Computed values

a-Al₂O₃ with a surface OH coverage of 7.2 per nm², reaction OH* + aniline → NHPh* + H2O, 1.11 nm² supercell / rev-vdW-DF2//r2SCAN+rVV10 (remark: r2SCAN+rVV10 missed its lab check on barriers; one patch of a glass that a learned potential made; the slab has a lower form) / activation energy Ea referenced to the adsorbed state: 1.55 eV / ΔE‡ relative to the separated reactants: 0.23 eV
solid Mo(C11H11)(allyl)(CO)2 (C11H11 has SMILES Cc1ccc(C)[c-]2cccc12), crystal of discrete molecules packed in P21/c, 4 f.u. in the primitive cell / r2SCAN-D4//rev-vdW-DF2 (remark: the same calculation in rev-vdW-DF2 missed its lab check on differences between like compounds) / electronic sublimation energy (no vibrational corrections): 107.9 kJ mol⁻¹ / estimated sublimation enthalpy ΔH_sub at 298 K (static ΔE_sub − 2RT): 103.0 kJ mol⁻¹ / van der Waals (D4) contribution to the static-lattice sublimation energy: 66.6 kJ mol⁻¹
a-SiO₂ with a surface OH coverage of 4.1 per nm², reaction O-H* + Hf(NMe2)4 → O-Hf(NMe2)3* + HNMe2 (Hf(NMe2)4 = tetrakis(dimethylamido)hafnium) at a full inhibitor layer of dichlorodimethylsilane (bound by SiMe2Cl2 + H* → SiC2H6Cl* + HCl; 2.8 per nm²), cell footprint 1.45 nm², gas pressure set to 10 Pa / transition-state theory on HSE06-D3(BJ)//r2SCAN+rVV10 (remark: not checked against measurements; from a constrained structure, not a true saddle; one patch of a glass that a learned potential made; the slab has a lower form; with estimated vibrations) / activation energy for reaction out of the adsorbed state from the Arrhenius equation at 250 °C: 0.27 eV / log k (base 10, k in s⁻¹) for the surface reaction from the adsorbed state at 250 °C: 7.3 / common logarithm of the rate coefficient for the reverse process (per second) at 250 °C: 6.0 / log10 of the reaction probability at 250 °C: -5.7
dissociation of adsorbed CF₂O into adsorbed CFO and F on Ir(211) / r2SCAN+rVV10//rev-vdW-DF2 (remark: the same calculation in rev-vdW-DF2 missed its lab check) / forward activation barrier from the adsorbed reactant: 0.27 eV / transition-state energy relative to the gas-phase reactant: -1.05 eV
clean (100)-oriented TiN surface, Hf atom (in C6H18HfN3; bonded to 3 N, and to N of the surface) of the adsorbed product of the step Hf(NMe2)4 → Hf(NMe2)3* + NMe2*, adsorbate coverage of 0.86 per nm² / PBEsol ΔSCF on r2SCAN+rVV10 geometries (remark: its lab check passed, but had no case like this; the program warned about the relaxation's electronic state; its calibration, in a metal, may not carry over; the product may have lower forms; less sure for a transition metal in a compound) / Hf 4f7/2 binding energy (referenced to the Fermi level, calibrated to one measured line): 15.27 eV
a free-standing (011) film of 8 cation layers cut from antipolar orthorhombic (Pbca) ZrO2, indexed on a 10.1 × 5.3 × 5.1 Å cell, with 6 H2O taken up on each face per 74 Å² cell / r2SCAN+rVV10 (remark: not checked against measurements) / tensile surface stress along the 7.32 Å in-plane lattice vector (compression negative): 0.96 N/m / surface stress in the in-plane direction orthogonal to the 7.32 Å edge of the surface cell (positive values tensile): 0.49 N/m / absolute shear surface stress along the 7.32 Å lattice vector: 0.40 N/m
Cl atom loss from gaseous Te(SiH₃)Cl to form Te(SiH₃) / r2SCAN-D4//ωB97X-D3(BJ) (remark: not checked against measurements) / D_0: 2.50 eV
single-layer MoS₂ sheet with 2.9 sulfur atoms removed per square nanometer and 2 O put in place of each, 1.40 nm² surface cell / RPBE//r2SCAN+rVV10 (remark: a rebuilt layer, which a real surface needn't reach; this coverage is unstable against its neighbours, or a lower structure was missed) / ΔE_vac vs. the unmodified surface (referenced to the potential deep in the slab): 0.26 eV
Ru adatom on Ta(100) / transition-state theory on PBEsol with r2SCAN+rVV10's prefactor (remark: the same calculation in r2SCAN+rVV10 missed its lab check on barriers; the prefactor is assumed, and may be tenfold off) / per-path rate constant for adatom exchange with a surface atom at 25 °C: 1.6e-25 s⁻¹ / per-path rate constant for adatom exchange with a surface atom at 100 °C: 4.9e-18 s⁻¹ / per-path rate constant for adatom exchange with a surface atom at 250 °C: 1.7e-09 s⁻¹ / per-path rate constant for adatom exchange with a surface atom at 400 °C: 9.5e-05 s⁻¹
Al(CH3)2Cl adsorbed on Mo(111) / rev-vdW-DF2 (remark: this method missed its lab check on binding energies) / ΔG_ads (harmonic approximation, 200 °C, 10 Pa): -1.86 eV / ΔG_ads (harmonic approximation, 300 °C, 10 Pa): -1.57 eV / ΔG_ads (harmonic approximation, 400 °C, 10 Pa): -1.28 eV
free-standing (101) slab of polar orthorhombic (Pca21) HfO₂ with 8 cation layers, polar c axis, 1 NH substituting for O per face in a 36 Å² surface cell / r2SCAN+rVV10 (remark: not checked against measurements; it may have no barrier to the lower form; only metastable) / average Bader charge per cation in cation layer 7 from the P+ surface: 2.62 e / average Bader charge per cation in cation layer 8 from the P+ surface: 2.56 e
rutile polymorph of TiO₂, (100) epilayer at 25% of the pseudomorphic strain on IrO₂, SG P42nm / PBEsol (remark: not checked against measurements) / energy cost of straining the stress-free cell: 11.2 meV per formula unit / mean in-plane stress σ∥ (tension positive): 2.7 GPa / in-plane misfit strain from the basal lattice constant (tensile positive): -0.66 % / in-plane lattice-mismatch strain via c (negative if compressive): 1.83 %
gaseous SiCl2(OtBu), name: (tert-butoxo)dichlorosilicon / ωB97X-D3(BJ) / q_Hirshfeld(Si): 0.32 e / lowest Hirshfeld (stockholder) charge at any one chlorine centre: -0.13 e / most positive Cl net atomic charge by Hirshfeld partitioning: -0.12 e / net Hirshfeld charge on the OtBu ligand: -0.08 e / Si Hirshfeld spin population: 0.66 / minimum Cl atomic spin population (Hirshfeld): 0.11
amorphous Si₃₆N₂₂C₂₈H₅₄ (SiCN:H, [H] = 39 at.%), reaction Si-N + H2 → Si-H + H-N of one molecule with one Si-N bond, at one 1.77 Å bond picked for a low product, with the attacked Si bonded to 1 H, 1 N and 2 C, and the leaving N to 1 H and 2 Si at angles of 114° and 121° to the bond, before the molecule comes / r2SCAN+rVV10 (remark: the glass is a bond-switching model) / net charge on the attacked Si by Bader partitioning: 2.83 e / QTAIM charge of the leaving N atom: -1.95 e
aqueous-phase Ta–N bond scission by F⁻ in the model cluster TaO(OH)₂-NHTaO(OH)₂ for the oxidised surface of tantalum nitride, 1 M etchant, 3 more waters treated explicitly, bond from the metal to the incoming group forms first / ωB97M-V/SMD//B3LYP-D4 (remark: this method missed its lab check; the change with temperature is unreliable; the metal has fewer neighbors than in many solids, so may react far more easily than its film; the metal may hold too few waters; ωB97M-V's barriers on metals are below measured ones; forms with a further bridge, which can be much lower, were left out) / effective activation Gibbs energy at 80 °C (maximum rise above the lowest preceding minimum, reactants included): 50.3 kJ mol⁻¹ / log10 of the per-bond transition state theory rate in s⁻¹ at 80 °C in 1 M etchant: 5.4
ordered In₀.₇₅Al₀.₂₅As [P4̄3m], F on the As site (F_As), ordered alloy, elemental reference states for all atomic chemical potentials / HSE06 (remark: not checked against measurements) / defect formation energy E^f for a mid-gap Fermi level: -2.03 eV / favored charge state for the Fermi level at the gap center: 2 e / defect formation energy ΔHD,q (q = +2, EF = EV): -3.07 eV / defect formation energy ΔHD,q (q = 0, EF = EV): -2.03 eV